Within r2SCAN on r2SCAN+rVV10 geometries, a surface Mo atom (bonded to O and 10 Mo, and to Ru of the adsorbate; 1.1 Å below the adsorbate-free surface's top heavy atom; one of 2 alike) beside reacted (benzene)(1,3-cyclohexadiene)ruthenium (split into C6H8Ru (on Mo and O) and C6H6 (with no bond to the surface)) on Mo(110), with half a layer of O in threefold hollows (2×1) (coverage 0.89 per nm²) (remark: other products may be lower) is found to have a Mo Bader charge (ground state) of 0.48 e, a final-state Bader charge of Mo, including the core-hole charge of 0.03 e and a spread of the Mo 3d5/2 initial-state shifts across like atoms (highest minus lowest) of 0.14 eV.

Within r2SCAN+rVV10//rev-vdW-DF2, the reaction 9/2 Mo(s) + N2O(g) → 2 Mo2N(s) + 1/2 MoO2(s) (remark: not checked against measurements) is found to have an electronic energy of reaction of -5.88 eV, a reaction free energy at 200 °C with each gas at 1 bar of -5.11 eV, a reaction free energy at 300 °C with each gas at 1 bar of -4.93 eV and a reaction free energy at 400 °C with each gas at 1 bar of -4.77 eV.